Computed values

| Formula | Space group | System | Method | Result |
|---|---|---|---|---|
| Ba6PSe2Br3 | C2/m | - | r²SCAN+rVV10 | mean Bader charge on barium atoms 1.30 e; mean Bader charge on phosphorus atoms -1.99 e; mean Bader charge on selenium atoms -1.52 e; mean Bader charge on bromine atoms -0.93 e |
| Ti3Pd2Al3 | Immm | - | r2SCAN | width of the hyperbolic frequency range 0.00 eV; average imaginary part of the interband relative permittivity (800–2500 nm) 41 |
| Y8As4P3S | R-3m | - | r2SCAN | bare plasma frequency ωpl 3.04 eV; vF,rms 7.72 ×10⁵ m/s; ρ0 × λ 41.4 ×10⁻¹⁶ Ω m² |
| SrAsS3 | P1 | - | r²SCAN+rVV10 | VB1–VB2 splitting 0.24 eV |
| SrZn11Al | C2/m | - | r2SCAN | B0 76 GPa |
| Cs2TeO3 | P321 | - | r²SCAN+rVV10 | stiffness coefficient c11 40.0 GPa; stiffness coefficient c12 21.9 GPa; stiffness coefficient c13 14.0 GPa; stiffness coefficient c33 37.4 GPa; stiffness coefficient c44 6.4 GPa; stiffness coefficient c14 -2.3 GPa |
| Li2YNpF8 | I-4 | - | r2SCAN | separation of the two highest valence bands in the VBM spin channel 0.03 eV |
| La2CuFeO6 | P2_1/c | - | r²SCAN+U shifted to the HSE06 gap | theoretical optical absorption onset relative to Eg 0.51 eV; direct absorption onset at α = 10 μm⁻¹ 1.96 eV; absorption coefficient at 589 nm from direct transitions 60 per μm; maximum theoretical PV efficiency for a 0.5-micrometer-thick absorber (direct absorption only) 17.1 % |
| BaLu2O4 | Cmcm | - | r2SCAN | ΔEf -3.5 eV per atom |
| K4La3CeS8 | R-3m | - | r²SCAN+rVV10 | shortest Ce–S distance 2.88 Å; shortest La–S distance 2.90 Å; shortest K–S distance 3.22 Å |
| ScAgInSn | Pmmm | 119Sn Mössbauer parameters | r2SCAN | δIS (Sn, rel. to CaSnO3 or SnO2) 2.05 mm/s; quadrupolar splitting for Sn -1.80 mm/s; tin electric field gradient (Vzz) 21.5 ×10²¹ V/m²; Sn-site field-gradient asymmetry parameter 0.28 |
| CsZrF5 | P4/mmm | - | r²SCAN shifted to the HSE06 gap | RI (long-wavelength limit) 1.43; optical permittivity ε_opt 2.04; refractive index at 589 nm 1.44; birefringence in the long-wavelength limit 0.041; double refraction for 589 nm light 0.043; Abbe number Vd 77 |
| PdPt2Cu9 | P4/mmm | - | r2SCAN | bare conduction-electron plasma energy Ep 6.61 eV; −ε′/ε″ (633 nm) 0.61; solar-weighted absorptance of an optically thick sample 32 %; visible transmittance T_vis at a film thickness of 10 nm 27 %; width of the hyperbolic frequency range 0.00 eV; average imaginary part of the interband relative permittivity (800–2500 nm) 21 |
| Ba4InSn | C2/c | - | r2SCAN | mean Ba Bader volume 40.6 Å3; mean In Bader volume 60.8 Å3; mean Sn Bader volume 75.0 Å3 |
| LaNiIrO6 | P312 | 193Ir Mössbauer parameters | r2SCAN | Ir Mössbauer isomer shift with respect to iridium metal 0.87 mm/s |
| SrLa2SbN | P4/mmm | - | r²SCAN+rVV10 | shortest La–N distance 2.52 Å; shortest Sr–N distance 2.59 Å; shortest Sr–Sb distance 3.56 Å |